Compound & Symmetry & Theory & Volume [Å^3/atom] \\
\hline
F1 H2 O7 Sb1 Sr1 Te1 & P2_1/c, monoclinic & r2SCAN & 12.4 \\
H2 K4 S6 & P1, triclinic & r2SCAN+rVV10 & 26.4 \\
Ba6 O26 Sr6 Tl1 & P-1, triclinic & r2SCAN & 15.9 \\
ScMnSi & P-62m & r2SCAN & 16.5 \\